crystal & system & method & remark & result \\
\hline
methylated amorphous SiO2 (a model of SiOCH), with 2.8 Si-CH3 and 1.4 OH per nm², carrying the product of O-H* + Mo(PhEt)2 → O-Mo(PhEt)(PhEt·H)* & reaction Mo(PhEt)(PhEt·H)* + H2 → Mo(PhEt·H)(H2)* + PhEt (with the co-reactant's H-H bond parted), surface cell area 1.45 nm², p = 10 Pa & transition-state theory on rev-vdW-DF2//r2SCAN+rVV10 & not checked against measurements; a lower path may exist; an approximate top, which may be no true saddle; its electronic state is in doubt; one patch of a glass that a learned potential made; the precursor's own reaction is doubtful; the slab may have a lower form; with estimated vibrations & log k (base 10, k in s⁻¹) for the surface reaction from the adsorbed state at 250 °C -2.3 \\
amorphous HfO$_2$ with an OH density of 6.7 nm⁻², functionalized through Ru(chd)(CO)$_3$ → Ru(chd)(CO)$_2$* + CO, chd = cyclohexadiene & reaction Ru(chd)(CO)2* + H2 → Ru(chd)(CO)(H2)* + CO, surface cell area 1.19 nm², p = 10 Pa & transition-state theory on optB88-vdW//r2SCAN+rVV10 & not checked against measurements; one patch of a glass that a learned potential made; with estimated vibrations & log k (base 10, k in s⁻¹) for the surface reaction from the adsorbed state at 250 °C -2.2 \\
bare Ru(0001) surface & reaction Ru(tmm)(CO)3 → C7H5O3Ru* + H* (by C-H scission; Ru(tmm)(CO)3 = tricarbonyl(trimethylenemethane)ruthenium) at a full inhibitor layer of CF3C2H4SH (bound by CF3C2H4SH → C3H4SF3* + ½ H2; 5.7 per nm²), surface cell area 1.57 nm², p = 10 Pa & transition-state theory on rev-vdW-DF2//r2SCAN+rVV10 & not checked against measurements; a surface atom is drawn up, over an unknown barrier; from a constrained structure, not a true saddle; with estimated vibrations & log k (base 10, k in s⁻¹) for the surface reaction from the adsorbed state at 250 °C -60.4 \\
amorphous MoO$_3$, OH coverage 4.1 nm⁻² (native MoOx model) & reaction Ru(EtCp)2 → C14H17Ru* + H* (by C-H scission; Ru(EtCp)2 = bis(ethylcyclopentadienyl)ruthenium) at a full inhibitor layer of aniline (bound by aniline + OH* → C6H6N* + H2O; 2.7 per nm²), less one molecule per cell,, surface cell area 1.46 nm², p = 10 Pa & transition-state theory on optB88-vdW//r2SCAN+rVV10 & not checked against measurements; from a constrained structure, not a true saddle; its electronic state is in doubt; one patch of a glass that a learned potential made; with estimated vibrations & log k (base 10, k in s⁻¹) for the surface reaction from the adsorbed state at 250 °C 1.0 \\
bare Co(0001) & reaction Ru(tmm)(CO)3 → Ru(tmm)(CO)2* + CO* (Ru(tmm)(CO)3 = tricarbonyl(trimethylenemethane)ruthenium) at a full inhibitor layer of butylphosphonic acid (bound by BuPO3H2 → PC4H10O3* + ½ H2; 5.4 per nm²), less one molecule per cell,, 1.47 nm² cell, gas at 10 Pa & transition-state theory on optB88-vdW//r2SCAN+rVV10 & not checked against measurements; from a constrained structure, not a true saddle; the inhibitors move aside, over an unknown barrier; the top may be a constrained point on the way into the layer; with estimated vibrations & log k (base 10, k in s⁻¹) for the surface reaction from the adsorbed state at 250 °C -34.6 \\
a-Al$_2$O$_3$ with a surface OH coverage of 7.2 per nm² & reaction [C7H5O2]* + MoCl5 → Cl* + [C7H5O2]MoCl4* at a full inhibitor layer of benzoic acid (bound by PhCOOH + OH* → C7H5O2* + H2O; 4.5 per nm²), less one molecule per cell,, surface cell area 1.11 nm², p = 10 Pa & transition-state theory on optB88-vdW//r2SCAN+rVV10 & not checked against measurements; from a constrained structure, not a true saddle; one patch of a glass that a learned potential made; the slab has a lower form; with estimated vibrations & log k (base 10, k in s⁻¹) for the surface reaction from the adsorbed state at 400 °C -3.7 \\
clean TiN(100) surface & reaction [C4H9S]* + TiI4 → I* + [C4H9S]TiI3* at a full inhibitor layer of butanethiol (bound by BuSH → C4H9S* + ½ H2; 5.6 per nm²), less one molecule per cell,, surface cell area 1.78 nm², p = 10 Pa & transition-state theory on optB88-vdW//r2SCAN+rVV10 & not checked against measurements; from a constrained structure, not a true saddle; the reference layer relaxed to a lower form; the top is only an upper limit; the top may be a constrained point on the way into the layer; the top of the way in, as none of the reaction's own was located; with estimated vibrations & log k (base 10, k in s⁻¹) for the surface reaction from the adsorbed state at 400 °C -7.0 \\
bare W(110) & reaction Hf(NMe2)4 → C8H23HfN4* + H* (by C-H scission; Hf(NMe2)4 = tetrakis(dimethylamido)hafnium) at a full inhibitor layer of phenylphosphonic acid (bound by PhPO3H2 → PC6H6O3* + ½ H2; 2.0 per nm²), 1.48 nm² cell, gas at 10 Pa & transition-state theory on optB88-vdW//r2SCAN+rVV10 & not checked against measurements; an unconfirmed saddle; other bonds change too; the true top may be higher; with estimated vibrations & log k (base 10, k in s⁻¹) for the surface reaction from the adsorbed state at 250 °C 9.2 \\
bare Cu(111) surface & reaction Si2Cl6 → Si(SiCl3)Cl2* + Cl* at a full inhibitor layer of aniline (bound by aniline → C6H6N* + ½ H2; 5.4 per nm²), surface cell area 1.48 nm², p = 10 Pa & transition-state theory on rev-vdW-DF2//r2SCAN+rVV10 & not checked against measurements; a surface atom is drawn up, over an unknown barrier; from a constrained structure, not a true saddle; its electronic state is in doubt; with estimated vibrations & log k (base 10, k in s⁻¹) for the surface reaction from the adsorbed state at 400 °C -8.8 \\
clean TiC(100) surface & reaction HfCp(NMe2)3 → Hf(NMe2)3* + C5H5* (HfCp(NMe2)3 = (cyclopentadienyl)tris(dimethylamido)hafnium), surface cell area 1.21 nm², p = 10 Pa & transition-state theory on optB88-vdW//r2SCAN+rVV10 & r2SCAN+rVV10 missed its lab check on sticking probabilities; a higher saddle may lie on the way; a structure isn't fully relaxed; the saddle covers only part of the step; with estimated vibrations & log k (base 10, k in s⁻¹) for the surface reaction from the adsorbed state at 250 °C 2.9 \\
hydroxylated (0001) face of hexagonal wurtzite ZnO with OH in bridging positions at 5.6 groups per nm² & reaction HfCl4 → HfCl3* + Cl* at a full inhibitor layer of (dimethylamino)trimethylsilane (bound by SiMe3(NMe2) + H* → SiC3H9* + C2H7N; 2.8 per nm²), surface cell area 1.44 nm², p = 10 Pa & transition-state theory on HSE06-D3(BJ)//r2SCAN+rVV10 & not checked against measurements; the polar slab has an unscreened field; with estimated vibrations & log k (base 10, k in s⁻¹) for the surface reaction from the adsorbed state at 250 °C 1.6 \\
OH-terminated wz-CoO(0001), 5.7 bridge-bonded OH per nm², a model for cobalt's native oxide & reaction O-[C6H11]* + MoCl5 → O-MoCl4* + [C6H11]Cl* at a full inhibitor layer of 3-hexyne (bound by hexyne + H* → C6H11*; 2.8 per nm²), surface cell area 1.40 nm², p = 10 Pa & transition-state theory on rev-vdW-DF2//r2SCAN+rVV10 & not checked against measurements; a higher saddle may lie on the way; an unconfirmed saddle; other bonds change too; the adsorbed precursor is ionized, so this holds only at about one per cell; this method nearly closes the oxide's gap; with estimated vibrations & log k (base 10, k in s⁻¹) for the surface reaction from the adsorbed state at 400 °C -7.7 \\